DFT results

## Ti(C<sub>5</sub>H4tBu)2Cl<sub>2</sub>(s), molecules packed in space group P212121, Z(primitive) = 4
rev-vdW-DF2 results
remark: this method missed its lab check on differences between like compounds
ΔZPE of sublimation: -3.3 kJ mol⁻¹

## Ta(CH<sub>3</sub>)NCl<sub>2</sub>* dissociation into Ta(CH<sub>3</sub>)Cl<sub>2</sub>* and N* on the N-terminated ε-TaN(10-11) surface
optB88-vdW//rev-vdW-DF2 results
remark: this method puts whole depositions too far uphill
reaction energy for separately adsorbed reactants and products: 0.77 eV

## amorphous In-Ga-Zn oxide (In:Ga:Zn = 1:4:1), O atom (bonded to 3 Ga; 2.56 Å from the defect) at an O vacancy holding one H (charge +1; as H on metal; the missing O was bonded to 2 Ga and 1 Zn; nearest metals Zn at 1.6 Å, Ga at 1.7 Å, Ga at 3.1 Å, Ga at 3.1 Å and Ga at 3.3 Å)
r2SCAN results
remark: not checked against measurements; a learned potential made the glass; without the cell's charged background, about 0.2 eV higher per unit of positive charge; with the core hole its sign may differ
initial-state ΔBE(O 1s) vs. the O mean in the defect-free film: 0.38 eV
ΔE<sub>B</sub>(O 1s, initial state) with respect to the same site in the defect-free cell: -0.44 eV

## amorphous In-Ga-Zn oxide (In:Ga:Zn = 1:3:2), Zn atom (with a share of the trapped electrons; neighbours O at 1.99, 2.03 and 2.18 Å; nearest metal In at 2.72 Å; 1.41 Å from the defect) at an O vacancy (charge 0; the missing O was bonded to 2 In and 2 Zn; nearest metals Zn at 1.4 Å, In at 1.8 Å, Zn at 2.3 Å, In at 3.1 Å and Zn at 3.2 Å)
r²SCAN ΔSCF results
remark: not checked against measurements; a learned potential made the glass
ΔBE(Zn 2p) relative to the Zn mean in the defect-free film: 0.23 eV

## interstitial hydrogen in amorphous indium aluminum zinc oxide (In:Al:Zn = 3:1:2), -1 charge state, OH with O bonded to Zn (2.20 Å) and In×2 (2.21/2.32 Å), d(H···O) = 1.67 Å to the next O
r2SCAN results
remark: a learned potential made the glass; this method's wavenumbers just missed their lab check
harmonic O–H bond-stretching wavenumber: 3126 1/cm
bond length d(O-H): 0.994 Å
Q<sub>B</sub>(H): 0.63 e

## α-quartz SiO2 (space group P3221), F on O's site next to interstitial H, net spin 0 μB at charge +2 and 1 μB at charge +1, in a metastable form at charge +1
HISS results
remark: one charge is never the lowest (negative U); the pair isn't bound at some charges; this method missed its lab check
double donor level (+2/+1) above E<sub>v</sub>: 5.60 eV
double donor level (+2/+1) below E<sub>c</sub>: 3.37 eV

## amorphous InGaZnO<sub>4</sub> with 6.9 OH/nm², band of the bend of OH bonded to Ga and In (mixed with the antisymmetric deformation of SiH3 bonded to O; the higher in wavenumber of 2 such; 2 modes per cell) at the reacting site before the step O-H* + O-SiH3* → (O)2SiH2* + H2 (earlier: SiH3(NiPr2) binds at O-H and loses NiPr2 as HNiPr2), 1.2 nm² supercell
PBEsol results
remark: not checked against measurements; one small patch, and a learned potential made the glass
surface-normal component of the infrared intensity per cell: 21 km/mol

## amorphous Ga2O3, O atom (bonded to 3 Ga; 2.73 Å from the defect) at interstitial H (charge +1; as a hydroxyl; nearest metals Ga at 2.4 Å, Ga at 2.5 Å, Ga at 2.5 Å, Ga at 2.6 Å and Ga at 3.0 Å)
r2SCAN results
remark: such values missed their lab check; a learned potential made the glass
¹⁷O quadrupole coupling C_Q (eQV_zz/h): 6.36 MHz
η (EFG): 0.58

## NbCl<sub>5</sub> adsorbate on Si-terminated NbSi<sub>2</sub>(10-12) bearing 7.8 Cl atoms nm⁻², 1.53 nm² surface supercell
rev-vdW-DF2 results
remark: this method missed its lab check on clean surfaces; the surface itself rearranges; the layer has a lower arrangement that the search missed
binding energy to the surface (negative if bound): -0.44 eV

## acetic acid adsorbed on hydroxylated monoclinic ZrO2(-111), with 2.3 terminal OH, 2.3 bridging OH and 2.3 H2O per nm², coverage 0.75 per nm², reacted: split into C2H3O2 (on Zr) and H (on O), 1 O-H bond opened
HSE06-D3//r²SCAN+rVV10 results
remark: not checked against measurements; other products may be lower
reactive chemisorption energy, gas-phase reference (negative = exothermic): -1.83 eV

## interstitial O in amorphous In-Ga-Zn oxide (In:Ga:Zn = 1:2:1), at a site where it rests at charge 0 as a peroxide ion, with O bonded to Ga at 1.91 Å, Zn at 1.94 Å, and O bonded to Ga at 1.87 Å
HSE06 (relaxed in HSE06) results
remark: a learned potential made the glass; not checked against measurements, and a related check on crystals missed; one site in one model; includes a lasting rearrangement of the glass
correlation energy U: -0.44 eV

## tetragonal HfO<sub>4</sub>Si (space group I4<sub>1</sub>/amd), lanthanum–aluminum complex (La<sub>Hf</sub>–Al<sub>Si</sub>), charge -1, spin 1/2, about C1 symmetry, nucleus: O with 1 Al at 1.75 Å and 2 Hf at 2.05 to 2.80 Å, with the most spin
r²SCAN on HSE06 geometries results
¹⁷O quadrupolar coupling constant C<sub>Q</sub>: -11.6 MHz
atomic spin population (Voronoi partitioning): 0.636 electrons

## wurtzite GaN, vacancy–beryllium complex (Vac<sub>Ga</sub>–Be<sub>Ga</sub>), total spin moment of 2 μB in the -2 charge state and 1 μB in the -3 charge state
HSE06 + one-dimensional multiphonon theory results
remark: the pair isn't bound at some charges; from an extrapolated curve; such values missed their lab check badly, and real capture can be far faster
σ<sub>n</sub> (direct multiphonon, 300 K, q = -2): 9.1e-21 cm²
σ<sub>n</sub> (direct multiphonon, 150 K, q = -2): 8.9e-22 cm²
σ<sub>n</sub> (direct multiphonon, 450 K, q = -2): 3e-20 cm²
electron capture coefficient C<sub>n</sub> at 300 K by direct multiphonon capture, initial charge state -2: 2.4e-13 cm³/s
apparent activation energy for thermally activated electron capture, from σ<sub>n</sub>(T) near 300 K, capture at charge -2: 0.08 eV

## ordered Hf<sub>0.5</sub>Zr<sub>0.5</sub>O<sub>2</sub> (space group Pc), tungsten–silicon complex (W<sub>Hf</sub>–Si<sub>Hf</sub>), polar orthorhombic phase, Hf and Zr in alternate (001) planes, charge +2, atom: W with 7 O at 1.85 to 2.25 Å, part of the defect
PBEsol ΔSCF on r²SCAN geometries results
remark: such values missed their lab check, which had only other elements
W 4f core-level binding energy shift relative to substitutional W on the Hf site in charge state +2: -0.23 eV

## amorphous InGaZnO_x (In/Ga/Zn molar ratio 2/1/3), In atom (bonded to 5 O at 2.10 to 2.28 Å), defect-free quenched configuration #4
r2SCAN results
remark: such values missed their lab check, which had only other elements; a learned potential made the glass
C_Q (e²qQ/h) of ¹¹⁵In: 256 MHz
η (EFG): 0.61

## inverse spinel O<sub>4</sub>SnZn<sub>2</sub> (space group P4<sub>1</sub>22), cobalt substitutional on tin (Co<sub>Sn</sub>), best-case growth conditions for incorporation, μ_Co = -2 eV and μ_Sn = -3.41 eV with the elemental standard states as zero
r²SCAN with HSE06 band edges results
remark: not checked against measurements
E<sub>f</sub>(q = +1, E<sub>F</sub> = E<sub>VBM</sub>): 0.23 eV
E<sub>f</sub>(q = 0, E<sub>F</sub> = E<sub>VBM</sub>): 1.19 eV
E<sub>f</sub>(q = -1, E<sub>F</sub> = E<sub>VBM</sub>): 3.17 eV
formation energy (E<sub>F</sub> = E<sub>g</sub>/2): 1.19 eV

## monoclinic HfO<sub>2</sub> (space group P2<sub>1</sub>/c), hydrogen–scandium complex (H<sub>i</sub>–Sc<sub>Hf</sub>), charge +1, spin 1/2, about C1 symmetry, nucleus: Hf with 7 O at 2.05 to 2.21 Å, 2.19 Å from the atom with the most spin
HSE06 results
atomic spin population (Voronoi partitioning): -0.011 electrons
p-orbital spin population in the atom's PAW sphere: -0.001 electrons
integrated d spin density inside the atomic PAW sphere: -0.011 electrons

## zircon-type O<sub>4</sub>SiZr, vacancy–vacancy complex (Vac<sub>Si</sub>–Vac<sub>O</sub>), charge -3, spin 1/2, about Cs symmetry, nucleus: Zr with 7 O at 2.14 to 2.30 Å, with the most spin
HSE06 results
remark: not checked against measurements
⁹¹Zr quadrupole coupling constant C<sub>Q</sub>: -20.5 MHz
quadrupole asymmetry parameter: 0.31

## bare Mo(110), surface Mo atom (bonded to 10 Mo, and to Al of the adsorbate; 0.1 Å below the adsorbate-free surface's top heavy atom) beside intact adsorbed AlMeCl2, coverage 0.89 per nm²
r²SCAN on r²SCAN+rVV10 geometries results
remark: at best metastable, as a reacted form is lower
initial-state Bader charge of Mo (no core hole): -0.48 e
Bader charge on core-ionised Mo, counting the hole's positive charge: -0.94 e

## the aqueous oxidation of the Si-Ge bond of Si(GeH3)(OH)2-GeH3 (a cluster model of SiGe) by H2SO5, 3 further explicit waters, etchant at 1 mol/L, its parts already together, multistep oxidation
ωB97M-V/SMD//B3LYP-D4 results
remark: this method missed its lab check; the change with temperature is unreliable; ωB97M-V's barriers for Ge and SiGe are far above those from measured etch rates
Gibbs free energy barrier at 80 °C (largest rise from the reactants or any preceding minimum): 89.4 kJ mol⁻¹
log10 of the per-bond transition state theory rate in s⁻¹ at 80 °C with 1 M preformed etchant complex: -0.4
Gibbs free energy barrier at 130 °C (largest rise from the reactants or any preceding minimum): 99.0 kJ mol⁻¹
log10 of the per-bond transition state theory rate in s⁻¹ at 130 °C with 1 M preformed etchant complex: 0.1

## Si<sub>0.5</sub>Ge<sub>0.5</sub>(100)-(2×1), with one F on each dimer atom, etch step F(g) → F (on its neighbour Si), with the surface's Si-Si parted (the first reaction of F• near the Ge-Si back bond of (*Ge)(*Si)(*SiF)GeF), near the site: one Si atom starts bonded to Si at 2.34, Si at 2.37, Si at 2.37, Ge at 2.40 Å, 1.22 nm² cell
r²SCAN+rVV10 results
remark: one random arrangement of the alloy; the etchant has already bound at the start; the saddle may be that of another motion
ZPE correction to E<sub>a</sub>, referenced to the start of the path: -0.04 eV
ΔZPE of the transition state relative to the separated reactants: 0.01 eV

## orthorhombic N<sub>2</sub>OSi<sub>2</sub> (space group Cmc2<sub>1</sub>), phosphorus–fluorine complex (P<sub>Si</sub>–F<sub>O</sub>), charge -1, spin 1/2, about C1 symmetry, nucleus: Si with 1 O at 1.64 Å and 3 N at 1.66 to 1.76 Å, 3.42 Å from the atom with the most spin, mean of 2 alike
DD-PBE0 on HSE06 geometries results
remark: this charge is never the stable one
atomic spin population (Voronoi partitioning): 0.018 electrons

## gaseous TiPh(OMe)3, name: trimethoxo(phenyl)titanium
r²SCAN-D4//ωB97X-D3(BJ) results
remark: not checked against measurements
vertical ionisation energy (VIE): 8.22 eV
IP_ad: 7.60 eV
EA (adiabatic): 0.48 eV
vertical detachment energy (VDE) of the anion: 1.05 eV

## W (space group Im-3m), ordered alloy with Si substituting for 1 of 16 W atoms, neutral W<sub>15</sub>Si supercell, space group Pm-3m, uniaxial tension along [100], transverse stresses relaxed
PBEsol results
true tensile stress at 15% strain: 24.2 GPa
true tensile stress at 17.5% strain: 22.2 GPa